According to EAM (force field), the (110) surface of WPt4 in I4/m (13.2 Å film) has a surface energy of 2.3 J m-2.
At the DFT (PBEsol) level, Au2Ag8InSn in P-1 shows an average volume per atom of 18 Å³/atom.
At the r2SCAN meta-GGA level, a neutral missing Al atom (next to 4 Ag and 8 Al) in TiAgAl2 in P4mm (32-atom supercell) shows a mean outward displacement of first-shell atoms from the defect site of -0.051 Å and a maximum displacement of a host atom from its unrelaxed position of 0.089 Å.
According to optB88-vdW, P substituting for N (next to 3 Mg and 3 Mo) in MgZnMo2N4 in P-3m1 (1 in 16) (remark: doubtful: it includes the strain energy of another functional's geometry) has a substitution energy of 3.4 eV.
According to r2SCAN meta-GGA, a neutral missing N atom (site 1 of 3) in Hf5ZrN5 in C2/m (33-atom supercell) has a near-Fermi-level density of states (DOS, window half-width ≈ 0.4 eV) of 0.368 states/eV per atom.
At the r2SCAN meta-GGA level, the (010) surface of Ti3C2N in Immm (8.5 Å film) shows a near-Fermi-level density of states (DOS, window half-width ≈ 0.2 eV) of 0.203 states/eV per atom.
According to r2SCAN+D3(BJ), a sheet of 2H-WS2 in P63/mmc (1 layer) has a CBM effective mass of 0.30 m_0.
At the r2SCAN meta-GGA level, the (110) surface of Sc3Rh2Al in P4/mmm (film 6.8 angstroms in thickness) (remark: doubtful) shows a near-Fermi-level density of states (DOS, window half-width ≈ 0.2 eV) of 0.667 states/eV per atom.
At the PET-OMat-S (machine-learned potential) level, the (11-20) surface of InAl3N2As2 in P3m1 (3.6 Å film) shows a surface energy of 0.3 J m-2.
According to DFT (PBEsol), Ti7Fe5Co in Cm has a net spin moment of 0.3 μB per atom.
According to HSE06 hybrid DFT, Sc at the Rh position in B2 RhAl (1 out of 16) has a near-Fermi-level density of states (DOS, window half-width ≈ 0.4 eV) of 0.256 states/eV per atom.
At the MGGAC level, Ta2MoFe in Fm-3m shows a near-Fermi-level density of states (DOS, window half-width ≈ 0.2 eV) of 0.302 states/eV per atom.
At the r2SCAN meta-GGA level, the (101) surface of Co5Ga4Al in P4/mmm (11.1 Å film) (remark: doubtful) shows a near-Fermi-level density of states (DOS, window half-width ≈ 0.2 eV) of 0.402 states/eV per atom, a spin polarization near the Fermi level of 21.39 % and a maximum atom-resolved spin moment of 1.821 Bohr magnetons.
According to DFT (PBEsol), a (110) slab of Pd4AuCu (around 12 angstroms thick, outermost gold swapped out for lithium) has an average nearest-neighbor distance of 2.616 Å, a thickness between the outermost atoms of 9.944 Å and a nearest-neighbour distance from a substitution site to the rest of the slab of 2.646 Å.
At the DFT (PBEsol) level, a (001) film of Sr2Sn (about 10 Å thick, with Ca for the outermost Sr) shows an average nearest-neighbor distance of 3.252 Å, a thickness between the outermost atoms of 7.730 Å and a nearest-neighbour distance from a substitution site to the rest of the slab of 3.182 Å.
According to r2SCAN meta-GGA, a neutral missing Hf atom (next to 2 Hf, 5 Sc and 5 Zr) in Sc3Hf4Zr4 in P-1 (44-atom supercell) has a near-Fermi-level density of states (DOS, window half-width ≈ 0.4 eV) of 1.316 states/eV per atom.
According to HSE06 hybrid DFT, the (110) surface of Sc5Pt4Ga in P4/mmm (film 9.3 angstroms in thickness) has a near-Fermi-level density of states (DOS, window half-width ≈ 0.2 eV) of 0.337 states/eV per atom.
According to PET-OMAD-S (machine-learned potential), Bi at the Ta position in L12 TaIr3 (1 out of 8) has a substitution energy of 4.0 eV.
According to HSE06 hybrid DFT, Cu2FeSiSe4 in Fmm2 (remark: not the ground state) has a theoretical energy band gap of 1.6 eV.
At the mTASK level, the (100) surface of SrAg3Ga2 in C2/m (14.8 Å film) shows an E_vac − E_F of 2.6 eV.
According to r2SCAN meta-GGA, the (010) surface of Zn4SSe3 in Cm (film 3.9 angstroms in thickness) has a conduction band minimum below the vacuum level of 3.1 eV.
At the r2SCAN meta-GGA level, a neutral Nb vacancy (site 5 of 5) in Nb12MoAl3 in Pmmm (32-atom cell, from the pure elements) shows a formation energy of 2.9 eV.
At the AM05 level, Ta at the W position in NbW3CN3 in P-6m2 (1 out of 9) (remark: doubtful: it includes the strain energy of another functional's geometry) shows a substitution energy of -1.8 eV.
At the HSE06 hybrid DFT level, the (11-20) surface of Y2SbTe in R-3m (film 8.6 angstroms in thickness) (remark: doubtful: it includes the strain energy of another functional's geometry) shows a surface energy of 0.9 J m-2.